Calculated properties

crystal & symmetry & method & electron effective mass m* [m0] \\
\hline
B1 Ga2 P3 & P3m1 & PBE+D3 & 0.26 \\